## Y2Pd4GaSn3 [P-4m2]
r2SCAN meta-GGA results
density of states at the Fermi level with spin-orbit coupling: 0.46 per eV per atom

## AlTe (aluminum monotelluride) [R3m]
r2SCAN+rVV10 results
energy separation between the two highest valence bands: 1.09 eV

## La3YAg4 [P4/mmm]
r2SCAN meta-GGA results
electronic density of states at the Fermi level N(E_F): 0.76 per eV per atom

## CuAu3Zn8 [Fmmm]
r2SCAN meta-GGA results
interband contribution to ε_2 at 0.5 eV: 96
interband contribution to ε_2 at 0.75 eV: 43
interband contribution to ε_2 at 1 eV: 31
interband contribution to ε_2 at 1.25 eV: 22
interband contribution to ε_2 at 1.5 eV: 16
interband contribution to ε_2 at 2 eV: 13

## La2YAu3 [Cmmm]
r2SCAN meta-GGA results
average Bader volume of La: 22.7 Å3
average Bader volume of Y: 15.7 Å3
average Bader volume of Au: 30.6 Å3

## RbVO2(HPO4) [Pbca]
r2SCAN meta-GGA results
modulus of the vanadium nuclear quadrupole coupling e²Qq/h: 7.51 MHz
highest zero-field quadrupole resonance frequency of the V nuclei: 1.58 MHz
electric field gradient (EFG) V_zz at hydrogen nuclei: 2.27 ×10²¹ V/m²
hydrogen electric field gradient (EFG) asymmetry parameter: 0.12
modulus of the hydrogen nuclear quadrupole coupling e²Qq/h: 0.157 MHz
highest zero-field quadrupole resonance frequency of the H nuclei: 0.123 MHz

## C14 Laves phase TaFe2
r2SCAN meta-GGA results
dip position in the reflection spectrum: 700 nm
reflectance at the dip minimum: 57 %

## Ni6CuSb [P-6m2]
r2SCAN meta-GGA results
Ni 3d PDOS per atom integrated over occupied states: 8.9
Ni 3d-band center vs. E_F (occupied states): -1.89 eV
Cu 3d PDOS per atom integrated over occupied states: 9.8
Cu 3d-band center vs. E_F (occupied states): -2.63 eV
Sb 5s PDOS per atom integrated over occupied states: 1.6
Sb 5s-band center vs. E_F (occupied states): -11.12 eV

## Ti2TaAu [P4/mmm]
r2SCAN meta-GGA results
interband contribution to ε_2 at 3 eV: 15
interband contribution to ε_2 at 5 eV: 8.5

## CdSO4·H2O [P21/c]
r2SCAN meta-GGA results
single-crystal elastic constant C46: -5.8 GPa

## Sc3Ru2PdGa3 [P-62m]
r2SCAN meta-GGA results
modulus of rigidity: 28.6 GPa
modulus of elasticity: 79.8 GPa
Poisson coefficient: 0.40
density: 7.19 g cm⁻³
bulk modulus B: 127 GPa
A_U: 1.6

## LiSr2Pt4Ge3 [P-4m2]
r2SCAN meta-GGA results
spectral reflectance R(λ) at 450 nm: 40 %
spectral reflectance R(λ) at 550 nm: 48 %
spectral reflectance R(λ) at 633 nm: 54 %
spectral reflectance R(λ) at 650 nm: 55 %

## Hf3ZrC2Te2 [P3m1]
r2SCAN meta-GGA results
distance between the nearest hafnium and carbon atoms: 2.32 Å
distance between the nearest zirconium and carbon atoms: 2.37 Å
distance between the nearest hafnium and tellurium atoms: 2.94 Å

## Li4(OH)3Cl [P21/m]
r2SCAN meta-GGA results
energy separation between the two highest valence bands: 0.00 eV

## Sc3Mg2Zn2 [C2/m]
r2SCAN meta-GGA results
single-crystal elastic constant C46: 0.9 GPa

## Ca3Mg4 [P63/m]
r2SCAN meta-GGA results
minimum Mg–Mg interatomic distance: 3.26 Å
distance between the nearest calcium and magnesium atoms: 3.38 Å

## Sc4MgCu3 [Pmmm]
r2SCAN meta-GGA results
volume: 18.3 Å3/atom

## Ca2InSbO6 [P21/c]
r2SCAN meta-GGA results
energy above the convex hull: 0.0 meV per atom
energy of cohesion: 5.06 eV/atom
density: 5.49 g cm⁻³
formation energy with SOC: -2.435 eV/atom

## CoRh2Pt [P4/mmm]
r2SCAN meta-GGA results
remark: metallic, and in good metals electrons carry most of the heat
ratio of bulk modulus to shear modulus: 1.99
longitudinal wave velocity: 5.44 km s⁻¹
transverse sound velocity: 2.99 km s⁻¹
average acoustic velocity: 3.33 km s⁻¹
T_D: 415 K
minimum lattice contribution to the thermal conductivity: 1.1 W/mK

## K3I2Br [P-3m1]
r2SCAN+rVV10 results
modulus of the bromine nuclear quadrupole coupling e²Qq/h: 17.1 MHz
highest zero-field quadrupole resonance frequency of the Br nuclei: 8.54 MHz

## C24H22Na2O12P4 [P-1]
r2SCAN+rVV10 results
single-crystal elastic constant C44: 6.8 GPa
single-crystal elastic constant C55: 10.4 GPa
single-crystal elastic constant C66: 11.2 GPa
single-crystal elastic constant C14: -3.8 GPa
single-crystal elastic constant C15: -4.8 GPa
single-crystal elastic constant C16: -3.6 GPa

## NaLa2AlS5 [Cmc21]
r2SCAN meta-GGA results
La 5d PDOS per atom integrated over occupied states: 1.7
La 4f PDOS per atom integrated over occupied states: 0.2
DOS-weighted average of E − E_VBM over occupied La 4f states: -1.37 eV
Al 3p PDOS per atom integrated over occupied states: 1.6
S 3p PDOS per atom integrated over occupied states: 4.8
DOS-weighted average of E − E_VBM over occupied S 3p states: -1.96 eV

## Ba2In2Sn2P [C2/m]
r2SCAN meta-GGA results
remark: metallic, and in good metals electrons carry most of the heat
ratio of bulk modulus to shear modulus: 1.96
longitudinal wave velocity: 3.01 km s⁻¹
transverse sound velocity: 1.66 km s⁻¹
average acoustic velocity: 1.85 km s⁻¹
T_D: 173 K
minimum lattice contribution to the thermal conductivity: 0.35 W/mK

## monoclinic silver carbonate
r2SCAN meta-GGA results
linear pressure coefficient of E_g: 13.6 meV/GPa
calculated band-gap deformation potential dE_g/d ln V: -0.63 eV
calculated volume deformation potential of the minimum direct band gap: -0.59 eV
bulk modulus B: 46.2 GPa

## Sc2IrAgC [P4/mmm]
r2SCAN meta-GGA results
lightness (L*): 75
a* value: -2
color parameter b*: 10
chroma (C*_ab): 10

## LaRhPdSn [P-3m1]
r2SCAN meta-GGA results
electronic density of states at the Fermi level N(E_F): 0.63 per eV per atom

## Ta6MoIr [I4/mmm]
r2SCAN meta-GGA results
electronic density of states at the Fermi level N(E_F): 0.48 per eV per atom

## FeSnSbO6 [P42nm]
r2SCAN+U results
effective hole mass parallel to the ab plane: 1.6 m_e
m_h* (∥ c): 2.1 m_e

## RhIrTe4 [P2/m]
r2SCAN+rVV10 results
interband contribution to ε_2 at 0.5 eV: 35
interband contribution to ε_2 at 0.75 eV: 27
interband contribution to ε_2 at 1 eV: 24
interband contribution to ε_2 at 1.25 eV: 17
interband contribution to ε_2 at 1.5 eV: 16
interband contribution to ε_2 at 2 eV: 18

## C24H10Cr2F4O10P2 [P-1]
HSE06 hybrid DFT results
calculated smallest valence-to-conduction band separation at the same k-point: 4.10 eV
bandgap calculated with spin–orbit coupling (SOC): 4.09 eV

## MgZn4Ga [F-43m]
r2SCAN meta-GGA results
unscreened Drude plasma energy: 8.09 eV
lowest plasmon energy ħω_pl: 12.41 eV
plasmonic quality factor −ε_1/ε_2 at 633 nm: 2.0
solar absorptance of an opaque sample: 13 %
luminous transmittance T_lum for a 10 nm thin film: 12 %
average imaginary part of the interband relative permittivity (800–2500 nm): 102

## CsEuCl3 (cesium europium chloride) [Pm-3m]
r2SCAN+rVV10 results
single-crystal elastic constant C11: 64.4 GPa
single-crystal elastic constant C12: 6.3 GPa
single-crystal elastic constant C44: 7.1 GPa